* monoclinic NH4NaPO3F·H2O [Pc]: r2SCAN+rVV10 1s orbital population per H atom (occupied states) 0.4, occupied H 1s band center relative to the valence band maximum -6.65 eV, 2p orbital population per F atom (occupied states) 5.6, occupied F 2p band center relative to the valence band maximum -5.01 eV
* trigonal Mg3Ag2Zn2Ga4 [P-3m1]: r2SCAN 4p orbital population per Ga atom (occupied states) 2.9, occupied Ga 4p band centre relative to EF -2.82 eV